First-principles data

crystal & space group & theory & mean distance from Sb to its 6 nearest neighbours [Å] \\
\hline
BiSb3SeTe5 & No. 8 & PBE+D3(BJ) & 3.057 \\
Ge2Sb2S5 & No. 8 & r2SCAN & 2.770 \\